DFT results

| Formula | Symmetry | Method | Result |
|---|---|---|---|
| CsNaCdSe2 | I-4m2 | r2SCAN-L | hole effective mass (harmonic mean over directions) 0.679 m_e |
| tetragonal Pt5PdCo2 | I4/mmm | r2SCAN+rVV10 | volume per atom 14.3 Å^3/atom |